First-principles data

B2 Mn1 O6 Zr1 (space group R-3, no. 148) by r²SCAN+U shifted to the HSE06 gap -> refractive index at 589 nm (across c) 1.91, refractive index at 589 nm (along c) 1.85
I1 P21 Rb4 (space group Cmcm, no. 63) by r²SCAN+rVV10 shifted to the HSE06 gap -> refractive index at 589 nm (along a) 2.83, refractive index at 589 nm (along b) 2.54, refractive index at 589 nm (along c) 2.64
Au1 S3 Sc1 Sn1 (space group Cmcm, no. 63) by r²SCAN shifted to the HSE06 gap -> refractive index at 589 nm (along a) 4.38, refractive index at 589 nm (along b) 5.39, refractive index at 589 nm (along c) 3.89
K-form P4N4Cl8 by r²SCAN+rVV10 shifted to the HSE06 gap -> refractive index at 589 nm (across c) 1.78, refractive index at 589 nm (along c) 1.83; vs measured: refractive index = 1.678 (at 589 nm, in the basal plane, 298 K), refractive index = 1.675 (at 589 nm, along c, 298 K)
Mg2CoH5 (space group I4mm) by r²SCAN shifted to the HSE06 gap -> refractive index at 589 nm (across c) 2.50, refractive index at 589 nm (along c) 2.99
Y2Ag2NpS6 (space group C2/m) by r²SCAN shifted to the HSE06 gap -> refractive index at 589 nm (at 33° from c) 2.58, refractive index at 589 nm (along b) 2.64, refractive index at 589 nm (at 22° from a) 2.70
MgZnHfO4 (space group Imma) by r²SCAN shifted to the HSE06 gap -> refractive index at 589 nm (along a) 1.87, refractive index at 589 nm (along b) 1.94, refractive index at 589 nm (along c) 1.95
N5 Pu1 Th2 (space group C2/c, no. 15) by r²SCAN shifted to the HSE06 gap -> refractive index at 589 nm (perpendicular to the ab plane) 3.45, refractive index at 589 nm (along b) 3.81, refractive index at 589 nm (along a) 3.85